Computed values

According to r2SCAN meta-GGA, ZrRb2F4Cl2 (C2/m) (fixed Rb2TiF4Cl2 cell) has an ε(0) of 6.4.